formula; space group; system; method; remark; result
Nd7B8C8TeSeS3; Aea2; -; r2SCAN+rVV10; 4f moments left out; net magnetic moment μ 0.00 μ_B/atom
La2Mo3O12; C2/c; -; r2SCAN; -; net magnetic moment μ 0.00 μ_B/atom
Gd3O(CO3)3(OH); R3; -; HSE06; -; theoretical band-gap energy 6.59 eV
Y4HfN5; I4/m; -; r2SCAN; -; "density 7.23 g/cc; energy relative to the most stable decomposition products 13 meV atom⁻¹; E_coh 6.66 eV atom⁻¹; DOS at the Fermi level 0.14 per eV per atom"
Ru2ZnSn(311) slab; Fm-3m; -; PBEsol; -; work function 4.41 eV
YThSi2; P21/m; -; r2SCAN; -; compression modulus 97 GPa
Cu2GeTe2S; Imm2; -; r2SCAN; -; "density 5.67 g/cc; energy relative to the most stable decomposition products 57 meV atom⁻¹; E_coh 3.36 eV atom⁻¹; DOS at the Fermi level 0.22 per eV per atom"
Bi2SeS2(0001) slab; P321; -; r2SCAN+rVV10; -; IP 6.36 eV
CuHgInTe3; Cm; -; r2SCAN+rVV10; -; mean atomic volume 31.4 Å^3/atom
2H-MoTe2; P63/mmc; temperature: 300, doping: 20; r2SCAN; -; "n-type N_v*K* at 300 K and a carrier density of 10²⁰ cm⁻³ 6.6; best-to-worst-axis S²σ ratio at 300 K, at the electron concentration that maximises the best-axis S²σ 1.2; N_v*K* for holes (p = 10²⁰ cm⁻³, T = 300 K) 2.6; p-type power factor anisotropy at 300 K (best-axis peak over worst-axis value at the same doping) 3.7"
Mo8TcBi; Cmcm; NSP calculation; r2SCAN+rVV10; -; mean atomic volume 16.9 Å^3/atom
BaCo2P4(110) slab; I4/mmm; -; r2SCAN; -; work function 2.72 eV
ThNi2Ir3(11-20) slab; P6/mmm; NSP calculation; r2SCAN; -; work function 4.46 eV
Ti2PbB; Cmcm; -; r2SCAN; -; formation enthalpy -0.37 eV atom⁻¹
ThSnN; P4/nmm; -; r2SCAN; -; "G 32 GPa; Young's modulus of elasticity 84 GPa"
HfNiH3(10-14) slab; R-3c; -; RPBE; -; hydrogen adsorption energy calculated with the RPBE functional -0.46 eV